Simulation summary

compound	system	theory	mean coordination bond length ⟨Ni–N(amine)⟩ [Å]	mean bond length ⟨Ni–Ow⟩ [Å]	total number of HBs donated to the outer solvating waters	number of hydrogen bonds accepted from outer-sphere water molecules
aqueous [Ni(NH2OH)(H2O)5]²⁺	octahedral, triplet, ligand bound by 1 amine N, protonated at O on N; ligand, in any protonation state: hydroxylamine	B3LYP-D4/C-PCM with 12 explicit outer waters	2.088	2.119	11	6